DFT results

| crystal | system | functional | remark | result |
|---|---|---|---|---|
| bare a-InGaZnO4 | Cl atom (bonded to Ti, and to In of the surface) of intact adsorbed TiCl4, surface coverage 0.86 nm⁻² | PBEsol ΔSCF on r2SCAN+rVV10 geometries | its lab check passed, but had no case like this; one small patch, and a learned potential made the glass | Cl 2p3/2 core-level binding energy (CLBE, from the surface's pre-adsorption vacuum level, aligned to one measured peak) 204.65 eV |
| diamond (carbon) | pair made of substitutional O and substitutional O, charge-state-specific ground-state geometry | DFT-r2SCAN | the spin is unsure | defect relaxation volume for q = 0 6.1 Å³; biaxial strain coefficient of the defect formation energy ((001) plane, tensile positive), lowest value over all orientations, charge state 0 -440 meV/%; maximum dE_f/dε over defect orientations for biaxial tensile strain in the (001) plane, charge state 0 -45 meV/%; minimum ∂E_form/∂ε over orientations, uniaxial tension along [110] with lateral relaxation, charge state 0 -272 meV/%; rate of change of the formation energy with uniaxial-stress tensile strain along [110], q = 0, highest value over orientations 126 meV/% |
| the product complex of the gas-phase ligand exchange WCl5 + Zn(C2H5)2 → W(C2H5)Cl4 + Zn(C2H5)Cl | doublet | ωB97X-V | - | Zn-Cl internuclear distance for the bond formed in going from reactants to products 2.37 Å; Zn-Cl MBO (bond formed on reaction) 0.48 |
| gas-phase reaction InH2(OiPr) → InH2 + OiPr | - | a collision-limit estimate on PBE0-D3(BJ) | not checked against measurements | upper-limit estimate of log10(k∞ / s⁻¹) at T = 200 °C -16.6; upper-limit estimate of log10(k∞ / s⁻¹) at T = 300 °C -10.5; upper-limit estimate of log10(k∞ / s⁻¹) at T = 400 °C -6.3 |
| Cu2O(100) representing native copper oxide (bridging OH density 5.6 nm⁻²) versus a-SiO2 (OH density 4.1 nm⁻²) | initial uptake of (ethylcyclopentadienyl)(pyrrolyl)ruthenium with no inhibitor, precursor pressure at the surface 10 Pa | transition-state theory on optB88-vdW//r2SCAN+rVV10 (no better than guessing on published processes) | r2SCAN+rVV10 missed its lab check on sticking probabilities; first steps on ideal surfaces, not a film's selectivity; one patch of a glass that a learned potential made; the limits are for a further step that takes 1 s or no time; the slab has a lower form; this approach missed its lab check on selectivity; uptake on SiO2 is rough; uptake on oxidised Cu may be too high | lower limit of the base-10 logarithm of the rate of uptake on oxidised Cu relative to that on SiO2 at 250 °C -6.8; upper bound on log10(rox-Cu/r_SiO2) at 250 °C -4.4 |
| gas-phase reaction Sb(vinyl)Cl2 → SbCl2 + vinyl | - | a collision-limit estimate on ωB97M(2)//PBE0-D3(BJ) | not checked against measurements | upper-limit estimate of log10(k∞ / s⁻¹) at T = 200 °C -12.2; upper-limit estimate of log10(k∞ / s⁻¹) at T = 300 °C -6.8; upper-limit estimate of log10(k∞ / s⁻¹) at T = 400 °C -3.0 |
| adsorbed Ni cluster of size n = 4 on Rh(111) | most stable horizontal arrangement | DFT-PBEsol | - | minimum intra-cluster Ni-Ni bond length 2.38 Å; nearest-neighbour distance to surface Rh 2.38 Å; sum of the Bader charges of the cluster atoms 0.39 e; Hirshfeld-partitioned net spin moment on the supported cluster 2.3 Bohr magnetons; cluster–support adhesion energy, E_adh (gas-phase cluster fixed in the adsorbed geometry as reference, positive for binding) 10.07 eV |
| amorphous Al2O3 with 7.2 OH/nm² | WF6 adsorbed on a full inhibitor layer of aniline (bound by aniline + OH* → C6H6N* + H2O; 4.5 per nm²), less one molecule per cell,, surface cell area 1.11 nm² | transition-state theory on optB88-vdW//r2SCAN+rVV10 | not checked against measurements; one patch of a glass that a learned potential made; the slab has a lower form; with estimated vibrations | molecular desorption activation energy from the local Arrhenius slope at 400 °C 0.71 eV; log10(k_des/s⁻¹) for molecular desorption at 250 °C 10.9; log10(k_des/s⁻¹) for molecular desorption at 400 °C 12.4 |